{"formula": "InGaZnO₄ (amorphous, low density, 5.24 g/cm³)", "case": "O atom (of a hydroxyl; neighbours Zn at 2.20 Å (which has 4 O), In at 2.21 Å (5 O), In at 2.26 Å (5 O); H at 0.975 Å; 0.97 Å from the defect) at interstitial H (charge +1; as a hydroxyl; nearest metals Zn at 2.6 Å, In at 2.6 Å, In at 2.7 Å, Zn at 2.9 Å and Zn at 3.1 Å)", "xc": "LAK ΔSCF on r²SCAN geometries", "remark": "a learned potential made the glass; without the cell's charged background, about 0.2 eV higher per unit of positive charge", "core-level O 1s binding-energy shift (relative to its element's mean in the defect-free film) [eV]": 2.19}
{"formula": "amorphous Ga-Zn-O with Ga:Zn = 1:5", "case": "Zn atom (bonded to 3 O; to 4 O without the defect; 1.89 Å from the defect) at an O vacancy (charge +2; the missing O was bonded to 4 Zn; nearest metals Zn at 1.9 Å, Zn at 2.4 Å, Zn at 2.7 Å, Zn at 2.8 Å and Ga at 3.1 Å)", "xc": "DFT (r2SCAN)", "remark": "not checked against measurements; a learned potential made the glass; includes a lasting rearrangement of the glass; without the cell's charged background, about 0.2 eV higher per unit of positive charge; with the core hole its sign may differ", "initial-state Zn 1s binding-energy shift (relative to its element's mean in the defect-free film) [eV]": 1.39, "initial-state Zn 1s binding-energy shift (relative to the same atom without the defect) [eV]": 0.79}
{"formula": "gas-phase dipolar dissociation e⁻ + PtBr → Pt⁺ + Br⁻ + e⁻", "xc": "CCSD(T)//ωB97X-D3(BJ)", "remark": "not checked against measurements", "thermochemical threshold energy at 0 K [eV]": 8.44}
{"formula": "amorphous In-Zn-O with In:Zn = 2:1", "case": "H atom (neighbours In at 1.92 Å (which has 4 O), In at 2.02 Å (4 O); nearest O at 2.67 and 2.75 Å) at an O vacancy holding one H (charge -1; as H on metal; the missing O was bonded to 3 In; nearest metals In at 2.0 Å, In at 2.0 Å, In at 2.2 Å, In at 3.3 Å and In at 3.8 Å)", "xc": "HSE06 on r²SCAN geometries", "remark": "such values missed their lab check, which had only other elements; a learned potential made the glass; the structure isn't a minimum in HSE06; it may ionize in a larger cell; metals trap two of the electrons, and in HSE06 such forms are almost never as stable as charge +1; includes a lasting rearrangement of the glass", "quadrupole coupling C_Q of ²H [MHz]": 0.058, "field-gradient asymmetry η": 0.11}
{"formula": "surface-bound CH₃C(CH₃)N on silicon-terminated TaSi₂(10-12)", "xc": "rev-vdW-DF2", "shortest bond from adsorbate N to surface Si [Å]": 1.79, "shortest bond from adsorbate N to surface Ta [Å]": 2.20, "C-C bond length within the adsorbate [Å]": 1.50, "C-N bond length within the adsorbate [Å]": 1.29}
{"formula": "clean molybdenum (110) surface", "case": "bis(ethylbenzene)molybdenum adsorbed on a full inhibitor layer of acetic acid (bound by AcOH → C2H3O* + O* + ½ H2; 3.9 per nm²), 1.54 nm² periodic slab model", "xc": "r²SCAN+rVV10", "shortest distance from the molecule's H to an inhibitor's O [Å]": 2.37, "height of the precursor's Mo above the undisturbed layer's top heavy atom [Å]": 2.9, "net Bader charge of the adsorbed molecule [e]": 0.38}
{"formula": "a-SiO₂ (4.1 OH/nm²)", "case": "reaction O-H* + Ru(dmbd)(CO)3 → O-Ru(CO)3(dmbd·H)* (Ru(dmbd)(CO)3 = tricarbonyl(2,3-dimethylbutadiene)ruthenium) at a full inhibitor layer of bis(dimethylamino)dimethylsilane (bound by SiMe2(NMe2)2 + H* → SiC4H12N* + C2H7N; 2.1 per nm²), 1.45 nm² supercell, gas pressure 10 Pa", "xc": "transition-state theory on optB88-vdW//r²SCAN+rVV10", "remark": "not checked against measurements; one patch of a glass that a learned potential made; the product can fall back, so it assumes a further step that takes 1 s; the slab has a lower form; with estimated vibrations", "log10 of the net rate per site in s⁻¹, ignoring competing reactions (150 °C)": -24.9, "log10 of the net rate per site in s⁻¹, ignoring competing reactions (250 °C)": -20.9, "log10 of the net rate per site in s⁻¹, ignoring competing reactions (350 °C)": -19.4}
{"formula": "hydroxylated monoclinic ZrO2(-111), with 4.5 bridging OH per nm²", "case": "reaction O-H* + HfCl4 → O-HfCl3* + HCl at a full inhibitor layer of aniline (bound by aniline + OH* → C6H6N* + H2O; 2.3 per nm²), less one molecule per cell,, 1.33 nm² cell, gas at 10 Pa", "xc": "transition-state theory on r²SCAN+rVV10", "remark": "not checked against measurements; from a constrained structure, not a true saddle; the true top may be higher; with estimated vibrations", "Arrhenius activation energy of the reaction from the adsorbed state (250 °C) [eV]": 0.92, "log10 of the prefactor of the reaction from the adsorbed state in s⁻¹ (250 °C)": 13.1, "log10 of the rate constant of the reaction from the adsorbed state in s⁻¹ (250 °C)": 4.2, "log10 of the reaction probability per collision (250 °C)": 0.0}
{"formula": "gas-phase reaction InH(NMe2)2 → InH(NMe2) + NMe2", "xc": "ωB97M-V//PBE0-D3(BJ)", "remark": "not checked against measurements", "bond dissociation enthalpy at 298 K [kJ/mol]": 245.9, "Gibbs energy of reaction at 298 K and 1 bar [kJ/mol]": 191, "Gibbs energy of reaction at 500 K and 1 bar [kJ/mol]": 151, "Gibbs energy of reaction at 700 K and 1 bar [kJ/mol]": 113}
{"formula": "shorted parallel-plate capacitor made of (0001)-oriented WZ Al₀.₆₇Sc₀.₃₃N and (111)-oriented, silicon-terminated NiSi₂ electrodes", "case": "8 cation planes thick, ordered alloy with zigzag chains of the rarer cation, fluorite-type NiSi2 strained to fit the film, abrupt single-domain model, polarized from bottom to top, with one N moved from the film's outermost layer into the electrode at the bottom interface, one per 83 Å², neutral cell, planes counted from the interface that the polarization points away from", "xc": "r²SCAN+rVV10", "remark": "not checked against measurements; an electrode reconstructed; the defect is spread over several sites", "mean cation Bader charge in cation plane 1 [e]": 2.05, "mean cation Bader charge in cation plane 2 [e]": 2.23, "mean cation Bader charge in cation plane 3 [e]": 2.23, "mean cation Bader charge in cation plane 4 [e]": 2.23, "mean cation Bader charge in cation plane 5 [e]": 2.23, "mean cation Bader charge in cation plane 6 [e]": 2.23}
{"formula": "Si vacancy near the interface of SiO2 on Si(001) under 1.5% biaxial tension", "case": "d = 7.6 Å into Si from interface 1, 4 bonded Si neighbours", "xc": "hybrid DFT (HSE06)", "remark": "one site in one model; this method missed its lab check", "effective correlation energy U (charge +1) [eV]": 0.43, "effective correlation energy U (charge 0) [eV]": 0.47}
{"formula": "bare TiN(100)", "case": "MoOCl4 adsorbed on a full inhibitor layer of aniline (bound by aniline → C6H6N* + ½ H2; 4.5 per nm²), 1.78 nm² cell", "xc": "rev-vdW-DF2//r²SCAN+rVV10", "remark": "not checked against measurements; its electronic state is in doubt; the adsorbed precursor is ionized, so this holds only at about one per cell", "molecular adsorption energy (negative if bound) [eV]": -1.13}
{"formula": "perovskite compound SrSnO₃", "case": "monodomain (001) epilayer at 0 K, +3% equibiaxial strain, Pnma, pseudocubic a ≤ b, fixed-strain boundary conditions", "xc": "DFT (LDA)", "remark": "not checked against measurements", "lowest principal static permittivity": 15.9, "middle principal static permittivity": 17.5, "highest principal static permittivity": 21.1}
{"formula": "O vacancy with added H near the interface of SiO2 on 4H-SiC(11-20)", "case": "within non-crystalline SiO₂, 0.6 Å from interface no. 1", "xc": "hybrid DFT (HSE06)", "remark": "one site in one model; the passivant doesn't stay bonded at the defect", "net spin moment (charge state +2) [μB]": 1, "length of the H atom's shortest bond, to O (charge state +2) [Å]": 1, "intrinsic atomic orbital (IAO) charge of the H atom (charge state +2) [e]": 0.42, "largest Hirshfeld spin of one atom, on Si (charge state +2) [μB]": 0.23}
{"formula": "amorphous-phase In₂O₃", "case": "O atom (bonded to 3 In; 2.91 Å from the defect) at interstitial H (charge +1; as a hydroxyl; nearest metals In at 2.5 Å, In at 2.5 Å, In at 2.7 Å, In at 2.8 Å and In at 2.9 Å)", "xc": "LAK on r²SCAN geometries", "remark": "such values missed their lab check; a learned potential made the glass", "quadrupole coupling C_Q of ¹⁷O [MHz]": 3.36}
{"formula": "the reaction SiCl* + H* → HCl* + Si* on Si-terminated tetragonal MoSi2(112) precovered with 14.5 O per nm²", "case": "1.24 nm² cell", "xc": "r²SCAN+rVV10//rev-vdW-DF2", "remark": "not checked against measurements; the surface itself rearranges; the layer rearranges into a higher form than its reference, and a lower one may exist; the layer has a lower arrangement that the search missed; may include a further rebuilding of the surface", "reaction energy (each species adsorbed separately) [eV]": 2.57}
{"formula": "the gas-phase dissociative electron attachment e⁻ + SiH2Cl → SiHCl + H⁻", "xc": "B2GP-PLYP-D3(BJ)//ωB97X-D3(BJ)", "remark": "not checked against measurements", "thermochemical threshold energy at 0 K [eV]": 2.00}
{"formula": "clean Si(001)-(2×1) with its surface layer replaced by Ge", "case": "reaction PH3(g) → PH2* + H* (dissociative adsorption) at the two atoms of one dimer (bare Ge and bare Ge), 2.36 nm² simulation cell", "xc": "RPBE//r²SCAN+rVV10", "remark": "not checked against measurements", "adsorption energy before reaction (negative if bound) [eV]": -0.43, "reaction energy (from the separated reactants to the product) [eV]": -0.88}
{"formula": "3-atom aluminum cluster on oxygen-covered Ru(0001) (1/4 monolayer, hcp hollows, 2×2)", "xc": "r²SCAN+rVV10", "remark": "the slab's magnetism may be an artefact; this method missed its lab check; reactions weren't searched for, so a lower one may exist", "energy of a form that breaks surface bonds, relative to the lowest intact form [eV]": -2.40}
{"formula": "Al_Hf–V_O pair at the 180° domain wall lying in the (100) plane of the polar o-phase (Pca2₁) of Hf₀.₅Zr₀.₅O₂", "case": "tetragonal distortion pattern reversed, polar layers aligned, cation layers alternating along c, charge state +1, defect pair at (0, 0, 0) and (0.25, -0.25, -0.25) in the nonpolar parent cell, 3-fold coordinated O site, wall area 51 Å² per pair", "xc": "HSE06 on r²SCAN+rVV10 geometries", "remark": "not checked against measurements; the defect partly reverses its neighbours; the defect changes its form as the wall passes; uncorrected for its images' field, which can attract the wall", "size of its energy difference between the two domains [eV]": 0.579}
{"formula": "interstitial H near the interfaces of the Hf₀.₅Zr₀.₅O₂/SiO₂ stack on Si(001)", "case": "1.5 Å into the amorphous Hf0.5Zr0.5O2 from interface 3, the second interface of SiO2 with Hf0.5Zr0.5O2, bonded to 1 O at charge +1, bonded to 1 Hf at charge -1", "xc": "TASK", "remark": "one site in one model; one charge is only metastable; the same calculation in HSE06 missed its lab check", "transition level above valence band of Si (+1/0) [eV]": 2.10, "transition level above valence band of Si (0/-1) [eV]": -1.15}
{"formula": "polar orthorhombic (Pca21) Hf0.75Zr0.25O2", "case": "stress-free, one quasi-random Hf24Zr8O64 cell, single domain, axis 1 the long one and 3 along the polarization as counted from fluorite", "xc": "r²SCAN+rVV10", "remark": "not checked against measurements", "piezoelectric constant e33 [C/m²]": -1.46, "piezoelectric constant e31 [C/m²]": -1.58, "piezoelectric constant e32 [C/m²]": -1.54, "piezoelectric constant e15 [C/m²]": -0.24, "piezoelectric constant e24 [C/m²]": 0.66}
{"formula": "β-Ga₂O₃", "case": "Ca atom occupying a Ga lattice site, most stable configuration of each charge state", "xc": "hybrid DFT (HSE06)", "remark": "the supercell may bias an open shell's anisotropy; not checked against measurements", "slope of the formation energy with tensile biaxial strain in the (001) plane (charge 0) [meV/%]": -230, "slope of the formation energy with tensile strain under uniaxial stress along [100] (charge 0) [meV/%]": -51}
{"formula": "amorphous multicomponent oxide with In, Ga and Zn cations in a mole ratio of 2:1:1", "case": "In atom (bonded to 5 O; 3.91 Å from the defect) at interstitial H (charge -1; as a hydroxyl; nearest metals In at 2.8 Å, In at 2.8 Å, In at 2.9 Å, In at 3.0 Å and In at 3.1 Å)", "xc": "DFT (r2SCAN)", "remark": "such values missed their lab check, which had only other elements; a learned potential made the glass; it may ionize in a larger cell; metals trap two of the electrons, and in HSE06 such forms are almost never as stable as charge +1; includes a lasting rearrangement of the glass", "quadrupole coupling C_Q of ¹¹⁵In [MHz]": 197, "field-gradient asymmetry η": 0.60}